r²SCAN+D4 run on Li4BiS2Br3 in P3m1 finished: net spin moment = 0.00 Bohr magnetons per atom
r²SCAN run on Th(SO4)F2 in P4/n finished: net spin moment = 0.00 Bohr magnetons per atom
r²SCAN run on BaS·8H2O in Amm2 finished: net spin moment = 0.00 Bohr magnetons per atom
r²SCAN run on AgAuF5 in P2/c finished: net spin moment = 0.00 Bohr magnetons per atom
r²SCAN+U run on KMnGaF7 in Imma finished: net spin moment = 0.00 Bohr magnetons per atom
r²SCAN+U+rVV10 run on CsFeSiO4 in P6_3 finished: net spin moment = 0.00 Bohr magnetons per atom
r²SCAN+D4 run on Li3MoCl6 in Cm finished: net spin moment = 0.00 Bohr magnetons per atom
GGA-PBE run on cubic double perovskite Ba2CaReO6 finished: net spin moment = 0.00 Bohr magnetons per atom